DFT results

Na2InBiCl6 (R3, rhombohedral) by GGA-PBEsol => formation energy -1.3 eV per atom